DFT results

* In5AsSb4 [Cm, monoclinic], neutral In_Sb (site 3 of 4), 30 atoms per supercell, pure elements as reference: SG4 (remark: doubtful: it includes the strain energy of another functional's geometry) E_f 1.37 eV